Calculated properties

BEEF-vdW on rescaled rev-vdW-DF2 geometries gives penetration of atomic hydrogen into the silicon-terminated (011) surface of PtSi (axes b < a < c, 1.3 H atoms/nm², from its most stable site on the surface to that up to 2.37 Å deep) (remark: not checked against measurements; run without spin, though it may be magnetic) an overall barrier (without zero-point energy) of 2.15 eV.